DFT results

HSE gives Sc2RuNi in P4/mmm (at 5 GPa) a D(E) averaged from about 0.2 eV below to about 0.2 eV above E_F of 0.275 states/eV per atom.